Calculated properties

Within r2SCAN meta-GGA, a neutral vacancy on the Mo sublattice (V_{Mo}) in NbMoCo4 (P-6m2, no. 187) (36-atom cell) is found to have a density of states within about 0.4 eV of the Fermi level of 1.038 states/eV per atom, a spin polarisation near the Fermi level of -30.15 %, a net spin moment of the cell of 40.38 μB and a largest spin moment on one atom of 1.745 μB.
A neutral Ag antisite on the Au site (Ag_{Au}) in AuAgS4 (P2/c, no. 13) (24-atom cell, from the pure elements) was studied in optB86b-vdW (remark: doubtful: it includes the strain energy of another functional's geometry), where its formation energy equals 0.31 eV.
Sc4SnSe2S (Imma, no. 74) was studied in r2SCAN+SOC, where its calculated band gap equals 0.00 eV.
Zn substituting for Li (Zn_{Li}) in double perovskite K2LiAlH6 (1 in 4) was studied in mBJ, where its calculated widest gap near the Fermi level equals 3.509 eV and its calculated gap between filled and empty levels equals 0.000 eV.
S substituting for Cl (S_{Cl}) (site 1 of 2) in Na2CdSnCl6 (R3, no. 146) (1 in 24) was studied in PET-OMat-S (machine-learned potential), where its substitution energy equals 2.24 eV.
Within HSE06 hybrid DFT, the Cs2Al2P2S(010) surface (C2/m, no. 12) (7.9 Å film) is found to have a mean distance to the nearest neighbour of 2.636 Å, a distance between the film's outermost nuclei of 6.890 Å and a shortest distance between two atoms of 2.250 Å.
Within DFT-LDA, the Y3NiSn5(10-10) surface (P-62m, no. 189) (19.9 Å film) is found to have a work function of 3.59 eV.
Within r2SCAN+SOC, Hf substituting for W in Ta2WN3 (P3) (1 in 6) is found to have a density of states within about 0.4 eV of the Fermi level of 0.299 states/eV per atom.
Within DFT (PBEsol), the Ca3Pt2In3(10-10) surface (P-62m, no. 189) (19.1 Å film) is found to have a surface energy of 0.98 J/m².
the Mn2Au3Al(110) surface (P4mm, no. 99) (7.1 Å film) was studied in DFT (PBEsol), where its magnetic moment equals 1.36 μB per atom.
Within mBEEF, Br substituting for N in MnN (Fm-3m) (1 in 16) (remark: not the ground state; doubtful: it includes the strain energy of another functional's geometry) is found to have a substitution energy of 4.94 eV.
Within r2SCAN meta-GGA, Hg substituting for In (Hg_{In}) (next to 2 Ir) in BaIrIn4 (Pmma, no. 51) (1 in 16) is found to have a density of states within about 0.4 eV of the Fermi level of 0.403 states/eV per atom.